First-principles data

Compound  Space group  Functional  Result
K2HfO3  P63/mcm  r²SCAN  volumetric mass density 5.58 g cm⁻³; E_compound − E_competing phases -25 meV per atom; cohesion energy 5.49 eV per atom
CoCuF6  C2/m, #12  r2SCAN+U  volumetric mass density 4.05 g cm⁻³